We ran r²SCAN+rVV10 on the reaction B-O-H* + ZrCl4 → B-O-ZrCl3* + HCl (next cycle's ligand exchange; following O-H* + BCl3 → O-BCl2* + HCl and then O-BCl2* + H2O → O-BCl(OH)* + HCl and then O-BCl(OH)* + H2O → O-B(OH)2* + HCl; the grafted B is bonded to one O of the surface) on α-cristobalite SiO2(101) at a hydroxyl coverage of 4.9 nm⁻² (one OH per silanol Si) (1.63 nm² supercell) and found that its post-reaction bond distance R(Zr-O) of the newly formed bond is 1.95 angstrom.